| Compound | Symmetry | System | Method | Remark | Result |
|---|---|---|---|---|---|
| α-quartz SiO2 | P3_221 | Hf replacing Si complexed with an O vacancy defect, charge -1, spin 1/2, about C1 symmetry, nucleus: O with 1 Si at 1.58 Å and 1 Hf at 1.97 Å, 1.97 Å from the atom with the most spin | HSE | a lower, rearranged state exists | ¹⁷O isotropic hyperfine coupling constant -0.63 MHz; anisotropic ¹⁷O hyperfine coupling constant b (A∥ = a + 2b) -4.23 MHz; ¹⁷O nuclear quadrupole coupling e²Qq/h -2.46 MHz; ηQ 0.27; atomic spin population (Voronoi partitioning) 0.047 electrons; atomic p spin population ρp (PAW sphere) 0.009 electrons |
| monoclinic HfO2 | P2_1/c | W replacing Hf, charge 0, spin 1, about C1 symmetry, nucleus: O with 1 W at 2.02 Å and 2 Hf at 2.06 to 2.15 Å, 2.02 Å from the atom with the most spin | HSE | - | ¹⁷O isotropic hyperfine coupling constant -0.46 MHz; anisotropic ¹⁷O hyperfine coupling constant b (A∥ = a + 2b) -2.29 MHz; ¹⁷O nuclear quadrupole coupling e²Qq/h -2.34 MHz; ηQ 0.74; atomic spin population (Voronoi partitioning) 0.057 electrons; atomic p spin population ρp (PAW sphere) 0.013 electrons |
| wurtzite ZnO | P6_3mc | N replacing O, charge +1, spin 1, about C1 symmetry, nucleus: O with 4 Zn at 1.96 to 1.98 Å, 3.14 Å from the atom with the most spin | PBEsol on HSE06 geometries | this charge is never the stable one | ¹⁷O isotropic hyperfine coupling constant -2.16 MHz; anisotropic ¹⁷O hyperfine coupling constant b (A∥ = a + 2b) -3.37 MHz; ¹⁷O nuclear quadrupole coupling e²Qq/h -0.47 MHz; atomic spin population (Voronoi partitioning) 0.041 electrons |
| alpha-Al2O3 | R-3c | La on Al's site, charge +1, spin 1/2, about C1 symmetry, nucleus: O with 4 Al at 1.84 to 1.99 Å, 2.75 Å from the atom with the most spin | PBEsol on HSE06 geometries | - | ¹⁷O isotropic hyperfine coupling constant -2.39 MHz; anisotropic ¹⁷O hyperfine coupling constant b (A∥ = a + 2b) -5.15 MHz; ¹⁷O nuclear quadrupole coupling e²Qq/h 2.01 MHz; atomic spin population (Voronoi partitioning) 0.031 electrons |
| beta-Ga2O3 | C2/m | Si replacing Ga complexed with interstitial O, charge 0, spin 1/2, on the Ga site with 4 O at a mean 1.84 Å, about C1 symmetry, nucleus: O with 3 Ga at 1.84 to 1.93 Å, 2.18 Å from the atom with the most spin | DD-PBE0 on HSE06 geometries | this charge is never the stable one | ¹⁷O isotropic hyperfine coupling constant -36.9 MHz; anisotropic ¹⁷O hyperfine coupling constant b (A∥ = a + 2b) -19.3 MHz; ¹⁷O nuclear quadrupole coupling e²Qq/h 4.90 MHz; atomic spin population (Voronoi partitioning) 0.105 electrons |
| monoclinic ZrO2 | P2_1/c | N at an interstitial site, charge 0, spin 1/2, about C1 symmetry, nucleus: O with 4 Zr at 2.17 to 2.29 Å, 2.77 Å from the atom with the most spin | r2SCAN on HSE06 geometries | this charge is never the stable one; in a test radical the isotropic part was over 25% off the all-electron value | ¹⁷O isotropic hyperfine coupling constant -16.0 MHz; anisotropic ¹⁷O hyperfine coupling constant b (A∥ = a + 2b) -5.25 MHz |
| zircon-type HfSiO4 | - | N replacing O, charge +2, spin 1/2, about C1 symmetry, nucleus: O with 1 Si at 1.60 Å and 2 Hf at 2.14 to 2.31 Å, 2.8 Å from the atom with the most spin | PBEsol on HSE06 geometries | a lower, rearranged state exists | ¹⁷O isotropic hyperfine coupling constant -2.70 MHz; anisotropic ¹⁷O hyperfine coupling constant b (A∥ = a + 2b) -6.47 MHz; ¹⁷O nuclear quadrupole coupling e²Qq/h -2.38 MHz; atomic spin population (Voronoi partitioning) 0.038 electrons |
| bixbyite In2O3 | Ia-3 | interstitial F next to interstitial F, charge -1, spin 1/2, about C1 symmetry, nucleus: O with 4 In at 2.13 to 2.20 Å, 2.67 Å from the atom with the most spin | PBEsol on HSE06 geometries | - | ¹⁷O isotropic hyperfine coupling constant -4.42 MHz; anisotropic ¹⁷O hyperfine coupling constant b (A∥ = a + 2b) -15.2 MHz; ¹⁷O nuclear quadrupole coupling e²Qq/h 0.49 MHz; atomic spin population (Voronoi partitioning) 0.093 electrons |
| HfZrO4 | Pc | H at an interstitial site, polar orthorhombic phase, Hf and Zr in alternate (001) planes, charge 0, spin 1/2, about C1 symmetry, nucleus: O with 2 Hf at 2.12 to 2.27 Å and 2 Zr at 2.14 to 2.22 Å, 2.22 Å from the atom with the most spin | DD-PBE0 on HSE06 geometries | this charge is never the stable one | ¹⁷O isotropic hyperfine coupling constant -11.4 MHz; anisotropic ¹⁷O hyperfine coupling constant b (A∥ = a + 2b) -6.40 MHz; atomic spin population (Voronoi partitioning) 0.056 electrons |
| InGaZnO4 | P2/m | Mg replacing Zn complexed with a Zn-on-Ga antisite, Ga and Zn ordered in rows, charge 0, spin 1/2, about C1 symmetry, nucleus: O with 1 Ga at 1.94 Å, 1 Mg at 2.04 Å and 1 Zn at 2.08 Å, with the most spin | HSE | - | ¹⁷O isotropic hyperfine coupling constant -51.2 MHz; anisotropic ¹⁷O hyperfine coupling constant b (A∥ = a + 2b) -120 MHz; ¹⁷O nuclear quadrupole coupling e²Qq/h -12.7 MHz; ηQ 0.28; atomic spin population (Voronoi partitioning) 0.782 electrons; net s-electron spin within the atom's projector augmented-wave sphere 0.012 electrons |